First-principles data

We ran DFT-LDA on the point defect V_O× (site 2 of 3) in SnTiPb2O6 in I4mm (30-atom cell, from the pure elements) (remark: doubtful: it includes the strain energy of another functional's geometry) and found that its E_f is 3.17 eV.